Simulation summary

We ran r²SCAN on a (100) slab of tetragonal FeCo₃ (space group I4/mmm) (3.5 Å thick film) and found that its net magnetization is 2.2 μB/atom. When orthorhombic Hf₂MoZn₂ (space group Cmmm) is calculated with r2SCAN+SOC, the mean density of states in a window of roughly ±0.4 eV centred on E_F is 0.693 states/eV per atom. When NiCuAl (space group Cmcm) is calculated with N12 (remark: doubtful: it includes the strain energy of another functional's geometry), the E_f is -0.4 eV atom⁻¹. We ran r2SCAN+SOC on rhombohedral La₃Pt₂ (space group R3̄) and found that its mean density of states in a window of roughly ±0.4 eV centred on E_F is 0.894 states/eV per atom. We ran HSE on neutral V_Mg (site 1 of 2) in rhombohedral Mg₂Pb₂SnS₅ (space group R3m) (30-atom supercell, referenced to the pure elements) and found that its formation energy E_f is 3.3 eV. When neutral V_Ge (site 1 of 3) in tetragonal La₂Pd₃RuGe₄ (space group P4̄m2) (calculated in a cell of 30 atoms) is calculated with r2SCAN+SOC, the mean density of states in a window of roughly ±0.4 eV centred on E_F is 0.501 states/eV per atom. We ran GGA-PBEsol on a (100) film of CoCu2Al4 (about 12 Å thick (on the ordered crystal's own axes), with Mg for the outermost Al) and found that its avg. NN distance r_NN is 2.533 Å, its geometric thickness (center to center of the outermost atoms) is 12.02 Å and its separation between a replacement atom and the closest atom in the rest of the thin film is 2.555 Å. We ran PET-MAD-S 1.6 (machine-learned potential) on the (010) surface of Y2Cu2Ga (space group C2/c) (10.8 Å film) and found that its specific surface energy is 1.3 J m⁻². When a (100) slab of orthorhombic SrGaBi (space group Pnma) (12.5 Å thick film) is calculated with GGA-PBEsol (remark: doubtful: so small a gap may close between the k-points), the calculated band gap is 0.1 eV. When cubic Mg₃ZnSe₄ (space group P4̄3m) is calculated with SOGGA, the E_f is -1.0 eV atom⁻¹. We ran r²SCAN on monoclinic Pb₅CdSe₆ (space group C2/m) and found that its directionally averaged hole effective mass (harmonic mean) is 0.467 m_0. We ran HSE on the (010) surface of LaN2 (space group C2/c) (8.2 Å film) and found that its calculated band gap is 0.0 eV. We ran r2SCAN+D3(BJ) on Na substituting for Ca in PbFCl-type CaHCl (space group P4/nmm) (1 in 8) and found that its net spin magnetisation per cell is 1 μ_B and its max. atomic spin moment m_s is 0.117 μ_B. We ran GGA-PBEsol on neutral V_Pt (site 2 of 2) in tetragonal MoPt₃ (space group I4/mmm) (36-site supercell, μ_Pt at the Pt-rich limit) and found that its formation energy E_f is 2.1 eV. We ran TASK on Al5NP3As (space group Imm2) (remark: doubtful) and found that its m_e* is 0.47 m_0. We ran PET-OMat-S (machine-learned potential) on BaEu2Cu6Al3 (space group C2/m) and found that its volume is 21 Å3/atom. When a (101̄0) slab of rhombohedral Sc₃Pt₄In (space group R3̄m) (4.0 Å thick film) is calculated with HSE12s, the calculated band gap is 0.0 eV. When Au_Ir (site 1 of 2) in hexagonal Ir₃Co₁₁ (space group P6̄m2) (doped with 16.7% gold) is calculated with GGA-PBEsol, the a is 2.574 Å, the lattice constant c is 28.20 Å, the mean dopant-site bond length (CN = 12) is 2.664 Å and the volumetric strain based on volume per atom is 1.043 %. We ran r²SCAN on Li substituting for Zn in KZnSb (space group P-6m2) (1 in 8) and found that its a is 4.513 Å, its lattice constant c is 5.388 Å, its mean dopant-site bond length (CN = 3) is 2.612 Å and its volumetric strain based on volume per atom is 0.493 %. When a (101) slab of tetragonal LaAuO (space group P4/nmm) (3.5 Å thick film) is calculated with HSE12s, the calculated band gap is 1.6 eV. We ran LDA on a (001) slab of α-BaCu₂S₂ (20.4 Å thick film) and found that its electron affinity (EA) is 1.8 eV. When a (101) slab of tetragonal Rb₂PoCl₆ (space group I4/m) (11.9 Å thick film) is calculated with HSE, the specific surface energy is 0.0 J m⁻². We ran r²SCAN on monoclinic In₆PAs₅ (space group Cm) (remark: doubtful: the gap is so narrow that the bands may be inverted) and found that its directionally averaged hole effective mass (harmonic mean) is 0.046 m_0. We ran GGA-PBEsol on a (110) slab of cubic Mn₂IrAl (space group F4̄3m) (6.2 Å thick film) and found that its vacuum work function is 4.8 eV.